Simulation summary

According to DFT (PBEsol), Au2Mg2Ca3P4 [No. 164] (strained +2.4% in shear between [0001] and [1-100]) has a theoretical band gap of 0.00 eV.
At the PBEsol+DMFT level, SrMnSb2 [P4/nmm] (+1.5% biaxial strain in the (001) plane, other dimensions held) shows a theoretical band gap of 0.00 eV.